Computed values

formula, space group, system, functional, remark, result
MgPtTiO4, Imma, "+2% uniaxial strain along [001], other dimensions held", PBEsol, -, E(ε) − E(0) 2.197 meV/atom; uniaxial stress (tension positive) 3.375 GPa
Mo2N, I41/amd, -1% biaxial strain in the (110) plane, PET-OMat-S (machine-learned potential), -, E(ε) − E(0) 3.370 meV/atom; direction-averaged in-plane stress σip (positive for tension) -4.503 GPa
ordered PbS₀.₅Se₀.₅, -, "nanosheet, +2% biaxial strain in its plane", revPBE, -, E(ε) − E(0) 7.252 meV/atom; average in-plane stress (tensile positive) 1.167 N/m
cubic ordered Ti₀.₅Hf₀.₅O₂, "F4̄3m, No. 216", +0.5% biaxial strain in the (001) plane, r2SCAN, -, E(ε) − E(0) 0.244 meV/atom; direction-averaged in-plane stress σip (positive for tension) 0.297 GPa
monoclinic Ag₂Te, -, +1.5% biaxial strain in the (001) plane, PET-OMat-S (machine-learned potential), -, E(ε) − E(0) 2.169 meV/atom; direction-averaged in-plane stress σip (positive for tension) 0.976 GPa
trigonal copper indium oxide (CuInO₂), "P3m1, No. 156", +3% uniaxial strain along [0001], PET-OMAD-S (machine-learned potential), -, E(ε) − E(0) 3.101 meV/atom; uniaxial stress (tension positive) 2.429 GPa
monoclinic ordered GeSe₀.₅Te₀.₅, "Cm, No. 8", "+2% biaxial strain in the (010) plane, other dimensions held", SevenNet-l3i5 (machine-learned potential), -, E(ε) − E(0) 4.120 meV/atom; direction-averaged in-plane stress σip (positive for tension) 1.188 GPa
Hf3Nb2O10, I4/mmm, +2.4% biaxial strain in the (001) plane, PET-MAD-S 1.6 (machine-learned potential), -, E(ε) − E(0) 23.45 meV/atom; direction-averaged in-plane stress σip (positive for tension) 14.43 GPa
tetragonal barium zirconium titanium oxide (Ba₃ZrTi₂O₉), "P4mm, No. 99", +2.25% biaxial strain in the (001) plane, rigid-ion Morse (force field), doubtful, E(ε) − E(0) 11.72 meV/atom; direction-averaged in-plane stress σip (positive for tension) 5.901 GPa
Mo2SSe3, P2/m, +1.5% shear strain between [010] and [001], MACE-MPA-0+D3(BJ) (machine-learned potential), -, E(ε) − E(0) 0.158 meV/atom; shear stress 0.170 GPa
trigonal ordered ZnSe₀.₅Te₀.₅, "P3m1, No. 156", +3% biaxial strain in the (0001) plane, PBEsol, -, E(ε) − E(0) 14.24 meV/atom; direction-averaged in-plane stress σip (positive for tension) 3.117 GPa
CdZnO2, P3m1, "+1.5% biaxial strain in the (10-10) plane, other dimensions held", HSEsol, doubtful: it includes the strain energy of another functional's geometry, E(ε) − E(0) 14.32 meV/atom
rock-salt AgCl, "Fm3̄m, No. 225", +1.5% shear strain between [001] and [110], GFN1-xTB (tight binding), -, E(ε) − E(0) 0.033 meV/atom; shear stress 0.043 GPa
triclinic ordered Si₂.₂₅Ge₀.₇₅N₄, "P1, No. 1", -0.5% biaxial strain in the (100) plane, PET-OMat-S (machine-learned potential), -, E(ε) − E(0) 0.761 meV/atom; direction-averaged in-plane stress σip (positive for tension) -2.183 GPa
2H-SSeW, "P6₃mc, No. 186", +1.5% shear strain between [1-100] and [11-20], PBE+D3(BJ), -, E(ε) − E(0) 1.191 meV/atom; shear stress 1.369 GPa
cubic SrF2, Fm-3m, +2% biaxial strain in the (110) plane, PBE+D3(BJ)+SOC, -, E(ε) − E(0) 5.261 meV/atom; direction-averaged in-plane stress σip (positive for tension) 2.514 GPa